Simulation summary

We ran r2SCAN+rVV10 on MoO2Cl2 adsorbed on a full inhibitor layer of acetic acid (bound by AcOH + OH* → C2H3O2* + H2O; 3.4 per nm²) on a-SiO$_2$ (4.1 OH/nm²) (1.45 nm² supercell) (remark: one patch of a glass that a learned potential made; the slab has a lower form) and found that its closest approach of the molecule's Mo to any inhibitor O atom is 2.25 Å, its Δz of the precursor's Mo from the undisturbed layer's top heavy atom, positive above it is -0.2 Å and its adsorbate net charge from Bader analysis is -0.09 e.

When the reaction B2H6(g) → BH3* + BH3(g) (dissociative adsorption) at the two atoms of one dimer (bare Ge and bare Ge) on otherwise H-covered Ge(001)-2×1 with its in-plane lattice constant strained by −3.0% (2.41 nm² surface cell) is calculated with RPBE//r2SCAN+rVV10 (remark: r2SCAN+rVV10 missed its lab check on barriers; a lower path may exist; no saddle was found), the E$_a$ from the adsorbed state is 1.23 eV and the overall kinetic barrier for reaction and desorption (largest cumulative climb between any state and a later one) is 1.43 eV.

We ran LAK on r2SCAN geometries on Zn-substituted GaAs (F-43m, Ga-site dopant fraction 6.25%, dopant concentration 1.4×10²¹ cm⁻³) (neutral dopants arranged periodically, fixed undoped r2SCAN cell, without spin-orbit interaction) (remark: not checked against measurements) and found that its number of free holes per dopant atom is 1.

When SiH$_4$ on substrate-free graphene (adsorbed without dissociation, 0.77/nm²) is calculated with r2SCAN+rVV10, the substrate deformation energy E$_{def}$,sub is 0.00 eV, the deformation energy of the adsorbate is 0.00 eV, the interaction energy of the deformed adsorbate and surface is -0.21 eV, the ΔE$_c$,nl on adsorption (nonlocal dispersion term) is -0.12 eV, the ΔZPVE upon adsorption is 0.03 eV and the highest-frequency harmonic mode of the adsorbate is 2236 cm⁻¹.

When SnO2 (P42/mnm) with Br on 2.08% of the O sites (1.1×10²¹ cm⁻³) (periodic array of neutral dopants, at the undoped r2SCAN lattice, site symmetry m, no spin-orbit coupling) is calculated with HSE06 on r2SCAN geometries (remark: this method missed its lab check; another form is close in energy, and other methods may prefer it), the Fermi level position above the VBM is 4.075 eV, the shift of the absorption edge to higher energy is 1.440 eV, the electron effective mass from the plasma frequency is 0.378 mₑ and the Drude plasma frequency is 2.05 eV.

We ran HSE06 on r2SCAN geometries on Bi-doped 3C-SiC (F-43m) with 3.12% of the Si sites substituted (1.5×10²¹ cm⁻³) (neutral dopants arranged periodically, fixed undoped r2SCAN cell, without spin-orbit interaction) (remark: not checked against measurements) and found that its mean energy of the Bi s level in the conduction band (above the valence band edge) is 4.20 eV, its bottom of the Bi s level in the conduction band (above the valence band edge) is 4.20 eV, its top of the Bi s level in the conduction band (above the valence band edge) is 4.20 eV, its filling of the Bi s level in the conduction band is 0.0 % and its share on Bi of the Bi s level in the conduction band is 33 %.

We ran r²SCAN on Pca2₁ HfO$_2$ ((001) thin film, 0% biaxial misfit strain, collective polarization reversal with O²⁻ moving across the cation layers, via space group Pbcm) (remark: not checked against measurements) and found that its ferroelectric switching barrier is 184.3 meV per formula unit and its spontaneous polarization P$_s$ (half the switched charge along c) is 69.3 μC/cm².

We ran ωB97M-V on the gas-phase reaction Si(CH3)3(OC(CF3)(CHC(CF3)(O))) → Hhfac + Si(CH2)(CH3)2 (Hhfac: hexafluoroacetylacetone (enol)) and found that its ν‡ (magnitude of the imaginary frequency) is 1015 cm⁻¹, its TS C···H distance (bond cleavage) is 1.571 Å, its TS Si···O distance (bond cleavage) is 2.604 Å and its length of the forming O-H bond in the transition state is 1.141 Å.

When the band of the wag of GeH2 bonded to two Si (mixed with the twist of GeH2 bonded to two Si; one mode per cell) at the reacting site before the step Cl* + H* → HCl(g) (with one atom from each of two neighbouring top atoms that aren't dimerised (GeH-Cl and GeH-H); each site atom also has an outer H) on otherwise H-passivated Si(001)-(2×1) surface (cell area 2.4 nm²) is calculated with rev-vdW-DF2, the harm. freq. is 558 cm⁻¹.

We ran r2SCAN+rVV10 on polar orthorhombic (Pca21) HfO2 with La on 3.12% of the cation sites, Gd on 3.12% of the cation sites and compensating vacancies on 1.56% of the O sites (stress-free, one quasi-random Hf30LaGdO63 cell, single domain, axis 1 the long one and 3 along the polarization as counted from fluorite) (remark: not checked against measurements) and found that its stiffness tensor element c$_{44}$ is 93 GPa, its stiffness tensor element c$_{55}$ is 90 GPa and its stiffness tensor element c$_{66}$ is 125 GPa.

When an isolated pair of neutral Ne and Tl atoms (lowest electronic state found, relative to the separate atoms) is calculated with scalar-relativistic r2SCAN (remark: not checked against measurements), the potential energy of interaction with the atoms 0.25 Å apart is 7794.2 eV, the potential energy of interaction with the atoms 0.3 Å apart is 5010.6 eV, the potential energy of interaction with the atoms 0.35 Å apart is 3382.4 eV, the potential energy of interaction with the atoms 0.4 Å apart is 2373.9 eV, the potential energy of interaction with the atoms 0.45 Å apart is 1708.8 eV and the potential energy of interaction with the atoms 0.5 Å apart is 1250.2 eV.

We ran RPBE ΔSCF on r2SCAN+rVV10 geometries on a Br atom (bonded to 2 Ru of the surface) of reacted TiBr4 (split into Br3Ti (on Al and Ru) and Br (on Ru)) on clean RuAl(110) surface (coverage 1.00 × 10¹⁴ cm⁻²) (remark: not checked against measurements; other products may be lower) and found that its Br 3d5/2 CLS vs. Ti-bonded Br in gas-phase TiBr$_4$ (WF of the adsorbate-free surface added) is -2.36 eV.

When an O atom (bonded to 3 Ga; to 4 Ga without the defect; 3.12 Å from the defect) at an O vacancy (charge +2; the missing O was bonded to 1 In and 3 Ga; nearest metals In at 2.0 Å, Ga at 2.2 Å, Ga at 2.4 Å, Ga at 2.8 Å and Ga at 3.3 Å) in amorphous ternary oxide containing indium and gallium in a mole ratio of 1 to 5 is calculated with LAK on r2SCAN geometries (remark: such values missed their lab check; a learned potential made the glass; includes a lasting rearrangement of the glass; the sign means little, as η is near 1), the ¹⁷O C_Q is -4.08 MHz.

When a surface Si atom (bonded to 3 N, and to Br of the adsorbate; 1.3 Å below the adsorbate-free surface's top heavy atom) beside reacted HfBr4 (split into Br3Hf (on N) and Br (on Si)) on amorphous Si$_3$N$_4$ (NH$_2$: 4.3 nm⁻², NH: 4.3 nm⁻²) (coverage 0.86 × 10¹⁴ cm⁻²) is calculated with r2SCAN on r2SCAN+rVV10 geometries (remark: one small patch, and a learned potential made the glass; the surface is metastable, as it has a lower form; other products may be lower), the ground-state QTAIM charge of Si is 2.99 e and the Q$_{Bader}$ of Si (final state, incl. core-hole charge) is 2.68 e.

When gaseous SiMe(OEt)3 (name: triethoxy(methyl)silane) is calculated with ωB97X-D3(BJ), the Si(center)–C(ligand) distance is 1.850 Å, the shortest center-to-ligand Si-O distance is 1.635 Å, the max. central atom-ligand distance d(Si-O) is 1.646 Å, the smallest angle subtended at silicon by its carbon and oxygen neighbours is 106 deg, the maximum bond angle θ(C-Si-O) is 112 deg and the smallest oxygen–silicon–oxygen angle is 105 deg.

We ran ωB97M-V//ωB97X-D3(BJ) on the gas-phase dissociation NbCl5(AsH3)⁺ (in loosely held pieces) → NbCl4(AsH3)⁺ + Cl (remark: not checked against measurements; DFT may falsely share the charge between the ion's pieces) and found that its 0 K dissociation energy is 1.21 eV.

When the aqueous cleavage of the As-O bond of As(OH)2-OAs(OH)2 (a cluster model of the native oxide of a III-V compound of As) by water (+3 explicit H2O, pure H2O, associative) is calculated with PBE0-D3(BJ)/SMD//B3LYP-D4 (remark: this method missed its lab check; no saddle was found, so a constrained structure stands in for it; in ωB97M-V/SMD it lies below a neighboring minimum, so is no barrier from that side), the ΔG(isolated reactants → transition state 2) for cleavage of the As–O bond at 25 °C is 78.4 kJ mol⁻¹.

When a Si atom (in H4NSi3; bonded to 2 H and N, and to 2 Ir of the surface) of reacted trisilylamine (split into H4NSi3 (on Ir and O) and 5 × H (on Ir)) on p(2×2)-O/Ir(111) (0.25 ML, fcc hollow) (coverage 0.98 × 10¹⁴ cm⁻²) is calculated with PBEsol ΔSCF on r2SCAN+rVV10 geometries (remark: its lab check passed, but had no case like this; other products may be lower), the Si 2p3/2 BE (vs. E$_F$, one-point calibration to experiment) is 100.07 eV.

We ran harmonic transition-state theory on r2SCAN+rVV10//rev-vdW-DF2 on SiHBr(ads) → SiBr(ads) + H(ads) on Si-terminated tetragonal WSi$_2$(112) (remark: the same calculation in rev-vdW-DF2 missed its lab check on barriers; the surface itself rearranges; the barrier may be too low, as DFT didn't follow the whole path) and found that its log10 of the forward rate coefficient in s⁻¹ at 200 °C is 6.3, its log10 of the forward rate coefficient in s⁻¹ at 300 °C is 7.4 and its log10 of the forward rate coefficient in s⁻¹ at 400 °C is 8.3.

We ran rev-vdW-DF2 on Al/Co-terminated CoAl(110) with adsorbed Al(CH$_3$)$_2$Cl (remark: some starts fell apart, so it may be short-lived) and found that its shortest Al-Co distance (adsorbate Al, surface Co) is 2.53 Å, its nearest-neighbor distance from adsorbate Al to surface Al is 3.02 Å, its shortest Cl-Co distance (adsorbate Cl, surface Co) is 2.30 Å, its intra-adsorbate Al–C bond length is 1.99 Å and its intra-adsorbate Al–Cl bond length is 2.41 Å.

When 4-layer WSe$_2$ with AbA BcB CaC AcA stacking (stacking listed bottom to top, anions in uppercase) is calculated with optB86b-vdW (remark: not checked against measurements), the valence band edge referenced to the upper vacuum level is -5.092 eV and the conduction band edge with respect to the vacuum level above the slab is -3.982 eV.

We ran r²SCAN on an In atom (bonded to 5 O; to 6 O without the defect; 3.05 Å from the defect) at an O vacancy holding one H (charge -1; as H on metal; the missing O was bonded to 3 In and 1 Ga; nearest metals Ga at 1.7 Å, In at 1.8 Å, In at 2.5 Å, Ga at 3.6 Å and Ga at 3.7 Å) in amorphous ternary oxide containing indium and gallium in a mole ratio of 1 to 1 (remark: such values missed their lab check, which had only other elements; a learned potential made the glass; metals trap two of the electrons, and in HSE06 such forms are almost never as stable as charge +1) and found that its C_Q(¹¹⁵In) is -175 MHz and its EFG asymmetry parameter η is 0.19.

We ran transition-state theory on r2SCAN+rVV10 on bis(tert-butylimido)bis(dimethylamido)molybdenum adsorbed on a full inhibitor layer of bis(dimethylamino)dimethylsilane (bound by SiMe2(NMe2)2 → SiC4H12N* + C2H6N*; 1.3 per nm²) on bare W(110) (1.48 nm² cell, gas at 10 Pa) (remark: not checked against measurements; with estimated vibrations) and found that its log10(θ) at adsorption-desorption equilibrium for the intact molecule, 250 °C, reactions ignored is -9.2.

When the removal of one surface atom as RuO3(g) on clean Ru(10$\bar{1}$0) surface after uptake of 8.7 O atoms/nm² (0.92 nm² surface cell) is calculated with r2SCAN+rVV10 (remark: not checked against measurements; an upper bound; r2SCAN+rVV10's magnetism here may be an artefact), the energy cost of removal at the easiest site found, with any ligands abstracted from the surface is 8.59 eV.

We ran r2SCAN+rVV10//rev-vdW-DF2 on the reaction Al(CH3)3* → Al(CH3)2* + CH3* on Al/Sc-terminated Al3Sc(111) (remark: the same calculation in rev-vdW-DF2 missed its lab check) and found that its activation energy (E$_a$) relative to the adsorbed reactant state is 0.16 eV and its transition-state energy referenced to the vapour-phase reactant is -0.99 eV.

When a surface Cu atom (bonded to 9 Cu, and to Cl of the adsorbate; level with the adsorbate-free surface's top heavy atom; one of 8 alike) beside reacted PCl3 (split into P (on Cu) and 3 × Cl (on Cu)) on clean Cu(111) surface (coverage 1.14 × 10¹⁴ cm⁻²) is calculated with RPBE ΔSCF on r2SCAN+rVV10 geometries (remark: its lab check passed, but had no case like this; other products may be lower), the Cu 2p3/2 BE (vs. E$_F$, one-point calibration to experiment) is 932.59 eV and the Cu 2p3/2 BE shift from the substrate signal is -0.22 eV.

We ran RPBE//rev-vdW-DF2 on the reaction MoH2Cp2* → MoHCp2* + H* on Si-terminated tetragonal MoSi2(112) precovered with 15.7 Si per nm² (1.65 nm² cell) (remark: the surface itself rearranges; the layer rearranges into a lower form than its reference; an adsorbed state may be short-lived; the barrier may be far too high, as the path may not begin at the reactant's lowest pose; the search may have missed a lower arrangement of the layer; the layer is metastable) and found that its activation energy (E$_a$) relative to the adsorbed reactant state is 1.38 eV.

We ran LAK on r2SCAN geometries on an O atom (bonded to 2 In and 1 Ga at 1.82 to 2.17 Å) in amorphous InGaZnO4 of low density (4.75 g/cm³) (defect-free, quenched sample 5) (remark: such values missed their lab check; a learned potential made the glass) and found that its ¹⁷O C_Q is 4.43 MHz.

We ran B2GP-PLYP-D3(BJ)//ωB97X-D3(BJ) on gaseous GaMeF2 (name: difluoro(methyl)gallium) and found that its VIE is 12.24 eV.

We ran ωB97M-V//ωB97X-D3(BJ) on the silylation channel of the gas-phase SiHCl$_3$ + Si$_2$Cl$_6$ reaction leading to SiHCl$_2$SiCl$_3$ + SiCl$_4$ (remark: not checked against measurements) and found that its activation enthalpy ΔH‡ at 298 K for the singlet pathway from isolated reactants is 284.3 kJ mol⁻¹.

We ran rev-vdW-DF2 on subsurface O_i in Rh(111) (1.8 O/nm², most stable site at a depth of 2.15–4.3 Å) and found that its O local vibrational mode (LVM) frequency, lowest of three, host frozen is 583 cm⁻¹, its middle of the three vibrational frequencies of O (host atoms fixed) is 584 cm⁻¹ and its highest of the three vibrational frequencies of O (host atoms fixed) is 649 cm⁻¹.

We ran PBE0-D3(BJ) on the gas-phase reaction GaCl2(OSiH3) → GaCl(OSiH3) + Cl and found that its interatomic distance from gallium to the chlorine atom of the leaving ligand in the reactant is 2.109 Å, its Wiberg-Mayer bond order to the leaving group (total) is 0.98, its inverse compliance constant of the breaking bond is 261 N/m, its Σq_Bader over the atoms of the leaving ligand, reactant state is -0.56 e and its non-ZPE-corrected dissociation energy to fragments in their unrelaxed geometries is 411 kJ mol⁻¹.